Calculated properties

crystal & case & theory & remark & stable charge with the Fermi level at the VBM of amorphous In2O3 [e] & stable charge with the Fermi level at the CBM of amorphous In2O3 [e] \\
\hline
missing O atom with N added, near the boundary of amorphous HfO2 on amorphous In2O3 & a-In2O3 side of interface 1, d = 2.4 Å & r²SCAN & one site in one model; shallow levels aren't counted; includes a wider rearrangement of the stack & 4 & 2 \\